Calculated properties

Formula	Symmetry	Case	Functional	Result	lab value
B4P2AsSb	Pmm2	-	MACE-MPA-0 (machine-learned potential)	volume 13.8 Å3/atom	-
KF	Fm-3m	-	HSE06@PBE	calculated electronic band gap 8.44 eV	band gap = 10.7 eV (rocksalt)
Pt₃Ru₅	No. 187	-	SCAN	calculated electronic band gap 0.00 eV	-
GeSi2O6	C2	-3% uniaxial strain along [100]	GGA-PBE	conduction-band effective mass 0.54 m_0	-
Cs₂Na₂O₅Sb₂	No. 8	biaxially strained by -1% in the (010) plane	GGA-PBE	longest O–neighbour distance in the first coordination sphere 2.099 angstrom; strain perpendicular to the (010) plane 0.317 %	-
N₂OSi₂	No. 36	uniaxial [010] strain of -1.2%	GGA-PBE	longest N–neighbour distance in the first coordination sphere 1.737 angstrom; strain averaged over the two transverse directions 0.180 %	-
3C-CSi	No. 216	uniaxial [110] strain of +3%	LDA (VWN)	conduction-band effective mass 0.30 m_0	unstrained CSi (3C, F-43m): electron mass = 0.32 m_e (conductivity)
O₂Sn	No. 60	using the TiO₂ cell parameters	GGA-PBE	average distance from each atom to its closest neighbor 1.960 angstrom; mean distance between the tin site and the 6 closest atoms 2.007 angstrom	-
CoNiPt	No. 156	-	GGA-PBEsol	formation energy per atom 0.01 eV per atom	-
BiCa₂NbO₆	No. 123	-	optB86b-vdW	calculated electronic band gap 0.00 eV	-
GeMoSi₃Ti₃	No. 25	-	GGA-PBEsol	DOS within ~0.2 eV of E_F 0.586 states/eV per atom	-
BaO₆SrTi₂	No. 123	uniaxial [001] strain of -0.5%	GGA-PBE	strain averaged over the two transverse directions 0.127 %	-
Nb2MnCoSb2	R3m	+1.5% uniaxial strain along [11-20]	SevenNet-0 (machine-learned potential)	volume 17.9 Å3/atom	-
cubic O₃SrTi	No. 221	(001) biaxial strain, ε_∥ = +2%, ε_⊥ = 0	GGA-PBE	E_strained − E_unstrained 12.20 meV atom⁻¹; direction-averaged in-plane stress σ_ip (positive for tension) 7.424 GPa	-
CdHgSTe	No. 160	under 1.5 GPa	r²SCAN	volume 29.5 Å3/atom	-
Al₅Cu₃Mn₃Zn	No. 99	-	GGA-PBEsol	length of lattice vector a 2.775 angstrom; lattice parameter c 19.80 angstrom; calculated density 6.053 g cm⁻³; average distance from each atom to its closest neighbor 2.555 angstrom; min. Mn–1NN distance 2.542 angstrom; longest Mn–neighbour distance in the first coordination sphere 2.775 angstrom	-